Ru2Ba3O7 (space group #139), +1% [001] uniaxial strain; DFT-PBEsol; spin polarization near EF -3.87 %; strain energy 0.307 meV atom⁻¹; uniaxial tensile stress (negative in compression) 1.406 GPa